Simulation summary

r2SCAN predicts that CaMgS2 (space group R-3m) has a computed E_g of 3.20 eV.
HSE06 predicts that Cu2HgSnSeS3 (space group Cm) has a computed E_g of 0.62 eV.